Simulation summary

* orthorhombic Hf$_{2}$CrN$_{3}$ (space group Immm), (010) surface, 8.9-Å-thick slab: DFT (r2SCAN) DOS within ~0.2 eV of E$_{F}$ 0.203 states/eV per atom, spin polarization near the Fermi level -28.79 %, maximum site-projected spin moment 3.178 μ_B
* Mg$_{5}$Cu, (10$\bar{1}$0)-cut slab, ~9 Å thick ({11-20} of the parent hexagonal lattice), outermost Mg replaced by Ag: DFT-PBEsol electron work function 4.3 eV
* Ti4Rh3 (space group R-3): DFT (LDA) DOS within ~0.4 eV of E$_{F}$ 1.111 states/eV per atom
* rhombohedral ZrSHCl (space group R3m): HSE06+D3 CBM effective mass 0.95 m₀
* orthorhombic ScCuGa$_{2}$ (space group Cmcm), (010) surface, 9.6-Å-thick slab: DFT (r2SCAN) calculated band gap 0.0 eV
* L12 TaRh$_{3}$, (111) surface, 8.9-Å-thick slab: hybrid DFT (HSE06) (remark: doubtful: it includes the strain energy of another functional's geometry) surface formation energy 2.7 J/m^2
* monoclinic Pd$_{5}$S$_{2}$ (space group C2/c), (001) surface, 8.0-Å-thick slab: PET-OMAD-S (machine-learned potential) surface formation energy 0.9 J/m^2
* VP2O7 (space group C2/c), Fe substituting for V, 1 in 4: DFT-PBEsol M$_{tot}$ per cell 7 μ_B, maximum site-projected spin moment 3.645 μ_B
* full-Heusler ScPd$_{2}$Sn, W$_{Sc}$, 1-in-8 replacement: r2SCAN+SOC substitutional energy 4.1 eV
* trigonal Hf$_{4}$Cr$_{2}$CN$_{5}$ (space group P$\bar{3}$m1), V$_{N}^{0}$ (next to 6 Cr), 48-atom host supercell: DFT-PBEsol DOS within ~0.4 eV of E$_{F}$ 0.338 states/eV per atom, spin polarization near the Fermi level 5.13 %, maximum site-projected spin moment 2.062 μ_B
* orthorhombic Sr$_{2}$TaNO$_{3}$ (space group Cmcm), P$_{N}$, dopant: P, 16.7%: hybrid DFT (HSE06) calculated largest spacing between adjacent energy levels near the Fermi level 1.525 eV, calculated occupied-unoccupied gap 1.525 eV
* tetragonal Mn$_{2}$FeNi (space group I$\bar{4}$m2): MEAM (force field) elastic tensor component C$_{44}$ 67.14 GPa, ν$_{VRH}$ 0.353, v$_{L}$ (polycrystal) 5.303 km/s, transverse wave speed c$_{T}$ in a polycrystalline solid 2.529 km/s, Debye temperature derived from elastic moduli 370.5 K